DFT results

formula; symmetry; case; theory; calculated smallest direct gap [eV]
ordered Rb2Se0.5Te0.5 (11-20); R-3m, rhombohedral; 5.8 Å film; N12-SX; 2.291